Simulation summary

Crystal; Case; Theory; Result
gaseous SiF2(NiPr2); name: (diisopropylamido)difluorosilicon; ωB97X-D3(BJ); "q_Hirshfeld(Si) 0.40 e; Hirshfeld (stockholder) charge of each F atom -0.20 e; Hirshfeld charge on the diisopropylamido ligand 0.00 e; Hirshfeld spin population on the Si atom 0.70; Hirshfeld Nα − Nβ for each F atom 0.07; Hirshfeld spin population on the diisopropylamido ligand 0.17"
gaseous Si(NCO)4; name: tetrakis(isocyanato)silane; ωB97X-D3(BJ); "q_Hirshfeld(Si) 0.62 e; Hirshfeld charge on each isocyanato ligand -0.15 e"
gaseous Si(O)H2⁻; doublet, anion of: dihydridooxosilicon; ωB97X-D3(BJ); "q_Hirshfeld(Si) -0.08 e; q_Hirshfeld(O) -0.62 e; Hirshfeld (stockholder) charge of each H atom -0.15 e; Hirshfeld spin population on the Si atom 0.69; Hirshfeld spin population on the O atom 0.18; Hirshfeld Nα − Nβ for each H atom 0.06"
gaseous SiMe3(iBu); name: isobutyltrimethylsilane; ωB97X-D3(BJ); "q_Hirshfeld(Si) 0.38 e; net charge on each methyl ligand from Hirshfeld population analysis -0.10 e; Hirshfeld charge on the isobutyl ligand -0.08 e"
gaseous SiMeF2; name: difluoro(methyl)silicon; ωB97X-D3(BJ); "q_Hirshfeld(Si) 0.43 e; Hirshfeld fragment charge of the CH3 ligand -0.03 e; Hirshfeld (stockholder) charge of each F atom -0.20 e; Hirshfeld spin population on the Si atom 0.74; net Hirshfeld spin population (α − β) on Me 0.14; Hirshfeld Nα − Nβ for each F atom 0.06"
gaseous Si(OH)2(OEt)⁻; singlet, anion of: ethoxodihydroxosilicon; ωB97X-D3(BJ); "q_Hirshfeld(Si) -0.03 e; net Hirshfeld charge per coordinated OH group -0.28 e; Hirshfeld group charge q(OEt) -0.39 e"
gaseous SiCl2(NMe2)2⁺; doublet, cation of: dichlorobis(dimethylamino)silane; ωB97X-D3(BJ); "q_Hirshfeld(Si) 0.45 e; Hirshfeld (stockholder) charge of each Cl atom -0.01 e; Hirshfeld group charge per coordinated dimethylamide 0.29 e; Hirshfeld spin population on the Si atom 0.01; Hirshfeld Nα − Nβ for each Cl atom 0.00; Hirshfeld spin population summed over the atoms of each NMe2 ligand 0.50"
gaseous SiH3(dmae)⁺; doublet, rearranged, cation of: (2-dimethylaminoethoxy)silane; ωB97X-D3(BJ); "q_Hirshfeld(Si) 0.34 e; Hirshfeld spin population on the Si atom 0.78"
gaseous SiF2(OtBu); name: (tert-butoxo)difluorosilicon; ωB97X-D3(BJ); "q_Hirshfeld(Si) 0.47 e; Hirshfeld (stockholder) charge of each F atom -0.20 e; t-butoxide ligand charge (Hirshfeld) -0.07 e; Hirshfeld spin population on the Si atom 0.74; Hirshfeld Nα − Nβ for each F atom 0.07; Hirshfeld spin on the OC(CH3)3 fragment 0.12"
gaseous SiBr(NMe2)3; name: bromotris(dimethylamino)silane; ωB97X-D3(BJ); "q_Hirshfeld(Si) 0.43 e; q_Hirshfeld(Br) -0.17 e; Hirshfeld group charge per coordinated dimethylamide -0.09 e"
gaseous SiCl(OEt)⁺; doublet, cation of: chloro(ethoxo)silicon; ωB97X-D3(BJ); "q_Hirshfeld(Si) 0.73 e; q_Hirshfeld(Cl) 0.11 e; Hirshfeld group charge q(OEt) 0.16 e; Hirshfeld spin population on the Si atom 0.68; Hirshfeld spin population on the Cl atom 0.16; sum of Hirshfeld atomic spin populations over the ethoxide ligand 0.16"
gaseous SiEt; name: ethylsilicon; ωB97X-D3(BJ); "q_Hirshfeld(Si) 0.12 e; Hirshfeld charge of the ethyl ligand -0.12 e; Hirshfeld spin population on the Si atom 0.88; Hirshfeld-integrated spin density on the ethyl moiety 0.12"